ScAgSn (space group P-6m2) / DFT (PBEsol) / reflectance (589 nm) 51.88 % / n(589 nm) 3.490 / k (589 nm) 2.975 / n(193 nm) 0.973 / k (193 nm) 2.175
CaAl2O4 (space group P2_1/m) / HSE06+BSE / reflectance (589 nm) 8.731 % / n(589 nm) 1.839 [experimental value: CaAl2O4 (P21/c): refractive index 1.643 (at 589 nm, single value)]